Calculated properties

r²SCAN+rVV10 predicts that the (001) surface of rock-salt YAs (Fm-3m) (23.0 Å film) (remark: doubtful: it includes the strain energy of another functional's geometry) has a surface energy of 0.9 J/m2.

r²SCAN+rVV10 predicts that a sheet of 6R-PbI2 (R-3m) (3 layers) has an electron affinity of 3.7 eV.

PBEsol predicts that trigonal GaAlN2 (P3m1) has a calculated band gap of 2.8 eV.

LDA gives the (100) face of tetragonal RhAuPb4 (I422) (10.4 Å thin film) a calculated band gap of 0.0 eV.